- cubic BaVO3: r²SCAN net spin moment 0.2 Bohr magnetons per atom
- Tl2SnAs2O6 (P-3m1): r²SCAN+rVV10 net spin moment 0.0 Bohr magnetons per atom
- CdI2-type zinc(II) hydroxide: r²SCAN+rVV10 net spin moment 0.0 Bohr magnetons per atom
- K4W4O13 (P4/mmm, tetragonal): r²SCAN net spin moment 0.0 Bohr magnetons per atom
- Cs2HgCl4 (caesium tetrachloromercurate) (Pnma, orthorhombic): r²SCAN+rVV10 net spin moment 0.0 Bohr magnetons per atom
- Nb20Co3Pt6Al (Pm, monoclinic): r²SCAN net spin moment 0.1 Bohr magnetons per atom
- TiTa2CN2 (P63mc): r²SCAN net spin moment 0.0 Bohr magnetons per atom
- Pt4BeZn3 (P4/mmm, tetragonal): r²SCAN net spin moment 0.0 Bohr magnetons per atom
- NaCoP (P4/nmm, tetragonal): r²SCAN (remark: the magnetic order is undecided) net spin moment 0.2 Bohr magnetons per atom
- KGaGe4Se10 (I-4, tetragonal): r²SCAN+rVV10 net spin moment 0.0 Bohr magnetons per atom
- TlSnSbO6 (P312, trigonal): r²SCAN net spin moment 0.0 Bohr magnetons per atom
- NaBa2Y3Ag3Te9 (Cmcm): r²SCAN net spin moment 0.0 Bohr magnetons per atom
- Ag3VO4 (P-43n): r²SCAN+U net spin moment 0.0 Bohr magnetons per atom
- Al2Si2O7 (C2/c, monoclinic): HSE06 net spin moment 0.0 Bohr magnetons per atom
- NdTe2 (neodymium ditelluride) (P4/nmm, tetragonal): r²SCAN+rVV10 (remark: 4f moments left out) net spin moment 0.0 Bohr magnetons per atom
- Na3VSe4 (Pnma, orthorhombic): r²SCAN+rVV10 net spin moment 0.0 Bohr magnetons per atom
- Ba3BiO5 (Cm, monoclinic): r²SCAN+rVV10 net spin moment 0.0 Bohr magnetons per atom
- Sr3GdB3N6 (R-3m, rhombohedral): r²SCAN (remark: the magnetic order is undecided) net spin moment 0.5 Bohr magnetons per atom
- TiRhAs (Pnma): r²SCAN net spin moment 0.0 Bohr magnetons per atom
- GaO (gallium(II) oxide) (Pbca, orthorhombic): rev-vdW-DF2 net spin moment 0.0 Bohr magnetons per atom
- perovskite sodium trifluorozincate: HSE06 net spin moment 0.0 Bohr magnetons per atom
- NbMnSi (P-62m, hexagonal): HSE06 (remark: the magnetic order is undecided) net spin moment 1.1 Bohr magnetons per atom
- W6TeBr3Cl7 (R32): r²SCAN+rVV10 net spin moment 0.0 Bohr magnetons per atom
- NbSiSb (P4/nmm, tetragonal): r²SCAN net spin moment 0.0 Bohr magnetons per atom